Calculated properties

In2Al2P3As [P3m1, no. 156], (11-20) facet, 6.1 Å thick film; r2SCAN; ionization potential: 5.76 eV
Sr2CaGa2Ge2 [Immm, no. 71], (010) facet, 11.6 Å thick film; r2SCAN; average nearest-neighbor distance ⟨d_NN⟩: 2.790 Å; slab thickness d between the centres of the outermost atoms: 9.816 Å; shortest interatomic distance: 2.370 Å
FeB (iron monoboride) [Pnma, no. 62], (001) facet, 4.0 Å thick film; WC (remark: doubtful: it includes the strain energy of another functional's geometry); surface formation energy: 3.08 J m⁻²
Sc4ZrRh [C2/m], (110) surface, 12.6 Å film; r2SCAN; workfunction: 3.02 eV